formula & case & theory & remark & energy barrier from the adsorbed state [eV] & TS energy relative to separated reactants [eV] & activation energy of the reverse reaction, measured from the adsorbed products [eV] & largest cumulative energy rise from any state to a later one on the reaction and desorption pathway [eV] \\
\hline
a-HfOF2 & ligand transfer F* + Hhfac → hfac* + HF, which hands hfac to a top Hf atom (originally bonded to 6 F), surface unit cell of 1.39 nm² & RPBE//r2SCAN+rVV10 & r2SCAN+rVV10 missed its lab check on barriers; a higher saddle may lie on the way; one site of one small amorphous model; the barrier may be largely the molecule's release from another site & 1.23 & 1.21 & 0.21 & 1.23 \\